1. Sr2Li2HfSe5 (#12), ε_biax = -1.5% in the (001) plane: r2SCAN meta-GGA elastic strain energy 3.484 meV/atom, mean in-plane stress σ∥ (positive = tensile) -1.544 GPa
2. Al3NAs2 (I-4m2), +1.5% uniaxial strain along [110], other dimensions held: mBEEF elastic strain energy 2.076 meV/atom, uniaxial stress (tension positive) 2.627 GPa
3. SiGe (Fmmm), -1.5% biaxial strain in the (001) plane, other dimensions held: r2SCAN meta-GGA elastic strain energy 6.445 meV/atom, mean in-plane stress σ∥ (positive = tensile) -3.015 GPa
4. InAl2N3 (#156), +3% strain applied along the [0001] axis: PBEsol+D3(BJ) elastic strain energy 11.23 meV/atom, uniaxial stress (tension positive) 10.03 GPa
5. CuPt-ordered InGaP2 (R3m), +3% biaxial strain in the (10-10) plane, other dimensions held: DFT (PBEsol) elastic strain energy 20.36 meV/atom, mean in-plane stress σ∥ (positive = tensile) 4.707 GPa
6. HfTi3Si2C6 (P3m1), +1.5% biaxial strain in the (0001) plane, other dimensions held: DFT (PBEsol) elastic strain energy 7.066 meV/atom, mean in-plane stress σ∥ (positive = tensile) 5.886 GPa
7. InAl2P2As (#156), ε_biax = +4.5% in the (10-10) plane: r2SCAN meta-GGA elastic strain energy 42.32 meV/atom, mean in-plane stress σ∥ (positive = tensile) 6.258 GPa
8. thortveitite-type In2Si2O7, +1% strain applied along the [001] axis: DFT (PBEsol) elastic strain energy 0.541 meV/atom, uniaxial stress (tension positive) 1.455 GPa
9. ordered Sc0.25Ga0.25Al0.5N (#25), ε_biax = +1% in the (001) plane: PET-OMAD-S (machine-learned potential) elastic strain energy 1.383 meV/atom, mean in-plane stress σ∥ (positive = tensile) 1.875 GPa
10. CdSbO2F (#11), ε_biax = +0.5% in the (100) plane: DFT-LDA elastic strain energy 0.328 meV/atom, mean in-plane stress σ∥ (positive = tensile) 0.708 GPa
11. AlB4N5 (#82), +4.5% (001) biaxial strain, out-of-plane dimension fixed: r2SCAN meta-GGA elastic strain energy 61.32 meV/atom, mean in-plane stress σ∥ (positive = tensile) 30.39 GPa
12. HfSnO4 (#15), ε_biax = +1.5% in the (100) plane: DFT (PBEsol) elastic strain energy 6.284 meV/atom, mean in-plane stress σ∥ (positive = tensile) 5.789 GPa
13. HgZn7S6Te2 (P3m1), +1% biaxial strain in the (0001) plane: r2SCAN meta-GGA elastic strain energy 1.770 meV/atom, mean in-plane stress σ∥ (positive = tensile) 1.237 GPa
14. NaRa2O6Br (#225), -1.5% (001) biaxial strain, out-of-plane dimension fixed: DFT (PBEsol) elastic strain energy 4.196 meV/atom, mean in-plane stress σ∥ (positive = tensile) -3.255 GPa
15. ordered Ga0.2Al0.8P (#82), +1% (110) biaxial strain, out-of-plane dimension fixed: GFN1-xTB (tight binding) elastic strain energy 2.037 meV/atom, mean in-plane stress σ∥ (positive = tensile) 1.507 GPa
16. Li3NbO4 (#139), ε_biax = +1.5% in the (110) plane: r2SCAN meta-GGA elastic strain energy 2.953 meV/atom, mean in-plane stress σ∥ (positive = tensile) 3.483 GPa
17. Cs3F2Br (#164), ε_biax = -4.5% in the (10-10) plane: PBEsol+D3 elastic strain energy 12.40 meV/atom, mean in-plane stress σ∥ (positive = tensile) -1.479 GPa
18. 3R-MoSe2, +2.4% (0001) biaxial strain, out-of-plane dimension fixed: CHGNet 0.3.0+D3(BJ) (machine-learned potential) elastic strain energy 14.63 meV/atom, mean in-plane stress σ∥ (positive = tensile) 4.445 GPa
19. orthorhombic GeS (#62), uniaxially strained by +1.6% along [001], zero transverse strain: r²SCAN+rVV10 elastic strain energy 0.681 meV/atom, uniaxial stress (tension positive) 0.633 GPa
20. BaLaAgS3 (#63), +3% strain applied along the [001] axis: MACE-MPA-0 (machine-learned potential) elastic strain energy 4.590 meV/atom, uniaxial stress (tension positive) 1.799 GPa
21. ordered Hf0.5Zr0.5S2 (#12), -3% strain applied along the [010] axis: DFT-LDA elastic strain energy 9.056 meV/atom, uniaxial stress (tension positive) -4.599 GPa
22. wolframite-type NiWO4, ε_biax = -1% in the (001) plane: SevenNet-0 (machine-learned potential) (remark: not the ground state) elastic strain energy 1.478 meV/atom, mean in-plane stress σ∥ (positive = tensile) -2.115 GPa
23. 3R-GaSe, +0.8% strain applied along the [11-20] axis: r²SCAN+D3(BJ) elastic strain energy 0.458 meV/atom, uniaxial stress (tension positive) 0.739 GPa
24. GeSi2 (#164), +3% (0001) biaxial strain, out-of-plane dimension fixed: r2SCAN meta-GGA elastic strain energy 24.87 meV/atom, mean in-plane stress σ∥ (positive = tensile) 6.029 GPa
25. luzonite Cu3AsS4, +3% strain applied along the [100] axis: MACE-MPA-0 (machine-learned potential) elastic strain energy 2.119 meV/atom, uniaxial stress (tension positive) 1.254 GPa
26. ordered Mg0.25Zn0.75S0.5Te0.5 (#5), uniaxially strained by +1.6% along [100], zero transverse strain: r2SCAN meta-GGA elastic strain energy 1.743 meV/atom, uniaxial stress (tension positive) 1.399 GPa
27. wurtzite InSb (#186), applied [0001]–[1-100] shear of +3%: SevenNet-0 (machine-learned potential) elastic strain energy 1.163 meV/atom, shearing stress (τ) 0.338 GPa
28. AlN (F-43m), +3% biaxial strain in the (001) plane: PET-OMat-S (machine-learned potential) elastic strain energy 16.43 meV/atom, mean in-plane stress σ∥ (positive = tensile) 7.884 GPa
29. ordered Ge0.5Si0.5O2 (#65), ε_biax = -1% in the (001) plane: GAM elastic strain energy 2.266 meV/atom, mean in-plane stress σ∥ (positive = tensile) -3.479 GPa
30. CaSnTe2 (#123), -4.5% (001) biaxial strain, out-of-plane dimension fixed: PET-OMat-S (machine-learned potential) elastic strain energy 51.29 meV/atom, mean in-plane stress σ∥ (positive = tensile) -6.282 GPa
31. Rb2PdF5 (#123), ε_biax = -2.4% in the (100) plane: rev-vdW-DF2 elastic strain energy 6.532 meV/atom, mean in-plane stress σ∥ (positive = tensile) -2.286 GPa
32. TiSi4C5 (#82), +3.6% (001) biaxial strain, out-of-plane dimension fixed: r2SCAN meta-GGA elastic strain energy 39.70 meV/atom, mean in-plane stress σ∥ (positive = tensile) 15.13 GPa